* HfO2 in No. 29, Mg_Hf-Sr_Hf: DFT-HSE06 net spin magnetic moment m_s at defect charge -4 0 Bohr magnetons